{"compound": "Pt2PI", "space_group": "P-4m2", "method": "rev-vdW-DF2", "mean atomic volume [A^3/atom]": 22.5}
{"compound": "EuY2S4", "space_group": "I-42d", "method": "r²SCAN", "mean atomic volume [A^3/atom]": 21.6}